First-principles data

Formula & Symmetry & System & observed & Method & Result \\
\hline
TiSiS$_4$ & P$\bar{4}$m2 & - & - & DFT-LDA & elastic constant C$_{13}$ 12.22 GPa; elastic constant C$_{33}$ 41.61 GPa; elastic constant C$_{44}$ 10.19 GPa; Poisson's ratio from the Hill-averaged bulk and shear moduli 0.285 \\
ZrHfSiGe & Pm & ε$_{biax}$ = -1% in the (001) plane & - & r2SCAN meta-GGA & density of electronic states g(E) within roughly 0.2 eV on either side of the Fermi level 0.288 states/eV per atom; energy difference ΔE with respect to the unstrained lattice 2.859 meV/atom; average in-plane stress (tensile positive) -2.603 GPa \\
Heusler AlRu$_2$Ta & Fm$\bar{3}$m & - & - & DFT-LDA & E$_f$ -0.73 eV/atom \\
Ru$_2$GeSi & Fm$\bar{3}$m & - & - & SevenNet-l3i5 (machine-learned potential) & bulk modulus 248 GPa \\
AlSc$_3$N$_4$ & R$\bar{3}$m & - & - & DFT (PBE) & cell parameter a 3.129 Å; length of lattice vector c 30.49 Å; volumetric mass density 4.199 g/cm3; mean nearest-neighbour distance 2.196 Å \\
Pb$_3$Ge$_5$S$_3$Se$_5$ & - & free-standing 2D crystal, lattice parameters set to Sn$_3$Ge$_5$S$_3$Se$_5$ values & - & optB88-vdW & m$_e$* 0.54 m₀ \\
beta-PbO$_2$ & - & uniaxial [001] strain of -1% & unstrained PbO2 (β, P42/mnm): optical gap 1.7 eV & LDA (VWN) & calculated energy band gap 0.00 eV \\
MoSeTe & P-6m2 & -2% biaxial strain in the (0001) plane & - & B3LYP & calculated smallest direct gap 1.599 eV \\
hcp La & P63/mmc & +1.2% uniaxial strain along [11-20] & - & DFT (PBEsol) & density of electronic states g(E) within roughly 0.2 eV on either side of the Fermi level 1.829 states/eV per atom; average electron speed at the Fermi level 3.559 10⁵ m/s; energy difference ΔE with respect to the unstrained lattice 0.394 meV/atom; tension-positive uniaxial stress 0.398 GPa \\
Ga2AlP3 & P63mc & - & - & DFT (PBEsol) & average volume per atom 20.2 A^3/atom \\
GeSi$_3$O$_8$ & Immm & biaxially strained by +2.25% in the (001) plane, cell otherwise fixed & - & DFT (PBEsol) & calculated smallest direct gap 3.264 eV \\
Cd2SeS & Pmn21 & - & - & DFT (PBE) & average volume per atom 27.9 A^3/atom \\